First-principles data

According to r²SCAN+U, the BiCr$_3$(BO$_3$)$_4$ (01-12) surface [R32, No. 155] (O-terminated, with BiBO (out of BiCrB$_2$O$_2$) and O beneath and, on the other side, O-terminated, with CrBO (out of BiCrB$_2$O$_2$), O and O beneath) has an averaged surface energy E$_{surf}$ of 1.28 J/m^2, an energy of occupied surface states above the valence band maximum of 0.39 eV, an energy separation of unfilled surface states below the conduction-band bottom of 1.17 eV and an average of the principal surface stresses (mean of both faces, tension positive) of 0.6 N/m.
At the DFT (r2SCAN) level, the (101) surface of Ca2Rh4ZnGa3 [P-4m2] (ending in half a plane of Ca over RhGa and, on the other side, ending in half a plane of Ca over RhZn) shows an averaged surface energy E$_{surf}$ of 1.38 J/m^2 and an average of the principal surface stresses (mean of both faces, tension positive) of 1.0 N/m.
According to DFT (r2SCAN), the YPd$_2$B$_2$C (101) surface [I4/mmm, No. 139] (Pd-terminated, with B beneath and, on the other side, Y-terminated, with Pd beneath) has an averaged surface energy E$_{surf}$ of 1.83 J/m^2 and an average of the principal surface stresses (mean of both faces, tension positive) of 1.3 N/m.
At the DFT (r2SCAN) level, the β-Ta$_2$N (10-10) surface (Ta$_2$N-terminated, with Ta$_2$N beneath) shows an averaged surface energy E$_{surf}$ of 3.06 J/m^2 and an average of the principal surface stresses (mean of both faces, tension positive) of 0.7 N/m.
At the DFT (r2SCAN) level, the (100) surface of Y3Ni4Al2 [C2/m] (ending in Ni over Y and, on the other side, ending in Y over Ni) shows an averaged surface energy E$_{surf}$ of 1.43 J/m^2 and an average of the principal surface stresses (mean of both faces, tension positive) of 0.7 N/m.
At the DFT (r2SCAN) level, the LiGaSi$_2$O$_6$ (100) surface [C2/c, No. 15] (O-terminated, with O and Si beneath and, on the other side, O-terminated, with LiGa beneath) shows an averaged surface energy E$_{surf}$ of 1.02 J/m^2, an energy of occupied surface states above the valence band maximum of 1.02 eV and an average of the principal surface stresses (mean of both faces, tension positive) of -0.4 N/m.
According to r²SCAN+rVV10, the Ba$_3$MgO (111) surface [Pm-3m, No. 221] (O-terminated, with Ba$_3$Mg beneath and, on the other side, Ba$_3$Mg-terminated, with O beneath) has an averaged surface energy E$_{surf}$ of 0.60 J/m^2 and an average of the principal surface stresses (mean of both faces, tension positive) of -0.4 N/m.
At the DFT (r2SCAN) level, the FeCoGa (001) surface [I4mm, No. 107] (Fe-terminated, with Co beneath and, on the other side, Ga-terminated, with Co beneath) shows an averaged surface energy E$_{surf}$ of 1.80 J/m^2 and an average of the principal surface stresses (mean of both faces, tension positive) of 1.3 N/m.
According to DFT (r2SCAN), the (111) surface of Ce3AlC [Pm-3m] (ending in C over Ce3Al and, on the other side, ending in Ce3Al over C) has an averaged surface energy E$_{surf}$ of 1.19 J/m^2 and an average of the principal surface stresses (mean of both faces, tension positive) of 0.7 N/m.
According to r²SCAN+rVV10, the Ba$_6$ZrS$_8$ (210) surface [Fm-3m, No. 225] (S-terminated, with 2 Ba (out of Ba$_4$S$_2$) and S beneath and, on the other side, terminated by Ba$_2$S$_2$ (out of Ba$_4$S$_2$), with S beneath) has an averaged surface energy E$_{surf}$ of 0.64 J/m^2, an energy of occupied surface states above the valence band maximum of 0.65 eV and an average of the principal surface stresses (mean of both faces, tension positive) of 0.3 N/m.
According to r²SCAN+rVV10, the CuPt-ordered In$_2$SbAs (10-11) surface (Sb-terminated, with In beneath and, on the other side, In-terminated, with As beneath) has an averaged surface energy E$_{surf}$ of 0.68 J/m^2 and an average of the principal surface stresses (mean of both faces, tension positive) of 0.7 N/m.
At the DFT (r2SCAN) level, the MnPd$_7$P$_2$ (101) surface [I4/mmm, No. 139] (terminated by half a layer of Pd, with Mn beneath and, on the other side, terminated by half a layer of Pd, with Pd and P beneath) shows an averaged surface energy E$_{surf}$ of 1.40 J/m^2 and an average of the principal surface stresses (mean of both faces, tension positive) of 1.5 N/m.
At the DFT (r2SCAN) level, the Ba$_2$PdGa$_{10}$ (101) surface [I4/mmm, No. 139] (Ga-terminated, with Pd beneath and, on the other side, Ba-terminated, with Ga and Ga beneath) shows an averaged surface energy E$_{surf}$ of 0.82 J/m^2 and an average of the principal surface stresses (mean of both faces, tension positive) of 1.2 N/m.
At the DFT (r2SCAN) level, the CrNb$_3$S$_6$ (10-11) surface [P6$_3$22, No. 182] (S-terminated, with Nb, S, S, Nb, S and Cr beneath and, on the other side, S-terminated, with Nb, S, S, Nb, S, S, Nb, S and Cr beneath) shows an averaged surface energy E$_{surf}$ of 1.49 J/m^2 and an average of the principal surface stresses (mean of both faces, tension positive) of 0.3 N/m.
According to DFT (r2SCAN), the weberite-type Ca$_2$Sb$_2$O$_7$ (110) surface (terminated by half a layer of O, with O and 2 O beneath) has an averaged surface energy E$_{surf}$ of 1.30 J/m^2, an energy of occupied surface states above the valence band maximum of 0.68 eV, an energy separation of unfilled surface states below the conduction-band bottom of 0.32 eV and an average of the principal surface stresses (mean of both faces, tension positive) of 2.6 N/m.
According to DFT (r2SCAN), the (100) surface of Au2ZrAl [Fm-3m] (ending in ZrAl over 2 Au and, on the other side, ending in 2 Au over ZrAl) has an averaged surface energy E$_{surf}$ of 1.61 J/m^2 and an average of the principal surface stresses (mean of both faces, tension positive) of 1.9 N/m.